DFT results

crystal, symmetry, system, theory, remark, substitution energy [eV]
IrCuAl6, P4/mmm, "Mn substituting for Cu, 1 in 4", GGA-PBEsol, -, -0.45
Hf2S2SeTe, P1, "phosphorus incorporated on the sulfur sublattice (site 2 of 4), 1 in 8", r2SCAN+D3(BJ)-ATM, -, 2.51
MgHf2Zr, P4mm, "calcium incorporated on the magnesium sublattice, 1 in 9", HSE, -, 0.93
Ag3Sn, Pm-3m, "Cd substituting for Ag, 1 in 24", GGA-PBEsol, -, 0.03
Sc6BSe5, C2/m, "P substituting for Se (site 3 of 3), 1 in 15", HSE, -, 0.22
Nb4Mo5, I4/mmm, "vanadium incorporated on the niobium sublattice, 1 in 12", PET-OMAD-S (machine-learned potential), -, 0.07
Mg2Th, Fd-3m, "La substituting for Th, 1 in 8", r²SCAN, -, -0.36
Ag12Ga3Sn, P4/mmm, "Si substituting for Ga (site 2 of 2), 1 in 6", DFT-LDA, doubtful: it includes the strain energy of another functional's geometry, 0.65
LaFAt2, R3m, "S substituting for At (site 1 of 2), 1 in 14", r²SCAN, doubtful: it includes the strain energy of another functional's geometry, 1.51
Ba2HfFeO6, Fm-3m, "chlorine incorporated on the oxygen sublattice, 1 in 18", r²SCAN, doubtful: it includes the strain energy of another functional's geometry, 0.55
Ag2GaGeTe4, I-4, "Al substituting for Ga, 1 in 4", r2SCAN+rVV10, doubtful: it includes the strain energy of another functional's geometry, -0.39
La9ScSn2, P4/mmm, "In substituting for Sn, 1 in 4", GGA-PBEsol, -, 0.74
Ag5Pb2O6, P-31m, "chlorine incorporated on the oxygen sublattice, 1 in 12", revTPSS, doubtful: it includes the strain energy of another functional's geometry, 1.05
BaLaTe2, P4/mmm, "selenium incorporated on the tellurium sublattice (next to 4 Ba and 2 La), 1 in 16", GGA-PBEsol, -, -0.62
Ag4HgGe2S7, Cc, "copper incorporated on the silver sublattice (site 2 of 4), 1 in 8", OFR2, doubtful: it includes the strain energy of another functional's geometry, -0.28
MnAu4Ag, P4/mmm, "nickel incorporated on the manganese sublattice, 1 in 4", r²SCAN, not the ground state, 1.21
B20 RuSi, -, "vanadium incorporated on the ruthenium sublattice, 1 in 16", DFT-LDA, doubtful, 0.51
MoN, P63/mmc, "Ga substituting for Mo (site 1 of 2), 1 in 16", r²SCAN, -, 2.08
Sc3P, Pnma, "hafnium incorporated on the scandium sublattice (3-fold site), 1 in 24", r²SCAN, -, 0.29
La6P5S, C2/m, "yttrium incorporated on the lanthanum sublattice (site 2 of 2), 1 in 18", GGA-PBEsol, -, -0.02
CdZn5Se4Te2, Cm, "gold incorporated on the zinc sublattice (site 5 of 5), 1 in 15", PBEsol+D3(BJ), doubtful: it includes the strain energy of another functional's geometry, 2.10
TiTa2Si2, P4/mbm, "Ge substituting for Si, 1 in 12", PET-OMAD-S (machine-learned potential), -, 0.62
Hf4InN3, P6_3/mmc, "carbon incorporated on the nitrogen sublattice (site 2 of 2), 1 in 18", r2SCAN+D3(BJ)-ATM, -, 1.02
Sc6WSb2, P31m, "Zr substituting for Sc (11-fold site), 1 in 18", r²SCAN, -, 0.37
SrMg4AgZn2, R-3m, "gold incorporated on the silver sublattice, 1 in 4", DFT-LDA, doubtful: it includes the strain energy of another functional's geometry, -0.86
Ag3NO3Se, R3c, "bromine incorporated on the selenium sublattice, 1 in 4", SCAN+rVV10, doubtful: it includes the strain energy of another functional's geometry, 4.56
W2SeTe3, P-3m1, "P substituting for Se, 1 in 8", DFT-LDA, doubtful: it includes the strain energy of another functional's geometry, 1.02
Cd2Zn3Te5, Cm, "copper incorporated on the cadmium sublattice (site 2 of 2), 1 in 6", GGA-PBEsol, -, 1.07
Ti2Ni2Al, P4/mbm, "Co substituting for Ni, 1 in 12", r²SCAN, -, 0.37
wolframite-type MgWO4, -, "phosphorus incorporated on the oxygen sublattice (next to 1 W), 1 in 16", HSE, -, 6.69
Fe2RhPd, P4/mmm, "Au substituting for Pd, 1 in 8", HSE, doubtful: it includes the strain energy of another functional's geometry, 0.58
LiAlMo2O8, P-1, "tungsten incorporated on the molybdenum sublattice (site 1 of 2), 1 in 8", r²SCAN, doubtful: the cell isn't fully relaxed, -0.73